DFT results

At the r2SCAN+SOC level, a neutral Au-on-Ag antisite in Au4AgCu2 [Pbam] (28-atom cell) shows a near-Fermi-level density of states (DOS, window half-width ≈ 0.4 eV) of 0.307 states/eV per atom.

According to GGA-PBEsol, a (110)-oriented orthorhombic CoFe$_7$ surface [Fmmm, #69] (5.9 Å slab) (remark: doubtful) has a net magnetization of 1.11 μB per atom.

At the PET-OMat-S+D3(BJ) (machine-learned potential) level, a neutral P vacancy (site 1 of 2) in Sr8AuP5 [I-4] (28-atom cell, from the pure elements) shows a formation energy E$_f$ of 3.10 eV.

According to r2SCAN+rVV10, a neutral Pt vacancy (site 2 of 2) in trigonal NiPt$_2$Ti$_3$Si$_3$ [P3m1, #156] (supercell size: 36 atoms, reference: pure elements) has a formation energy E$_f$ of 3.32 eV.